Simulation summary

crystal, case, theory, remark, coating-induced spin moment change of the ferromagnetic slab [μB per molecule]
bare Co(0001), "ordered monolayer of the carboxylic acid C13H26O2 (R-COOH → RCOO* + ½ H2, R = dodecyl), 3.81 molecules per nm², 1 per cell", BEEF-vdW on rev-vdW-DF2 geometries, not checked against measurements; uncertain by about 0.2 μB, 0.0